Simulation summary

cesium rubidium gadolinium telluride CsRb3Gd4Te8 [R-3m]; r2SCAN; lowest optical phonon at the zone centre (negative if imaginary) 42.31 cm⁻¹
MgZn2O3 [P3m1]; PBEsol; lowest optical phonon at the zone centre (negative if imaginary) 82.95 cm⁻¹
Co5Pd2 [C2/m]; SevenNet-0 (machine-learned potential); lowest optical phonon at the zone centre (negative if imaginary) 83.09 cm⁻¹
intermetallic Pd5AuBi [P4/mmm]; PET-MAD-S 1.6 (machine-learned potential); lowest optical phonon at the zone centre (negative if imaginary) 72.49 cm⁻¹
SiO2 [P21/c], under biaxial strain of -2.25% in the (100) plane; PBEsol; lowest optical phonon at the zone centre (negative if imaginary) 13.85 cm⁻¹; mean electronic relative permittivity 2.171; long-wavelength refractive index (mean over directions) 1.473 [measured: unstrained SiO2 (phase not stated): electronic permittivity 2.37, refractive index 1.55 (mean index)]
C6H15N3O7 [P21], under 1.5 GPa; PET-OMat-S+D3(BJ) (machine-learned potential); lowest optical phonon at the zone centre (negative if imaginary) 57.60 cm⁻¹
Zn3S2Se [P63mc], under 6 GPa; PBEsol; lowest optical phonon at the zone centre (negative if imaginary) 34.57 cm⁻¹; mean electronic relative permittivity 6.384; long-wavelength refractive index (mean over directions) 2.527
CdHg3Zn3Se7 [R3m]; PET-MAD-S 1.6 (machine-learned potential); lowest optical phonon at the zone centre (negative if imaginary) 16.96 cm⁻¹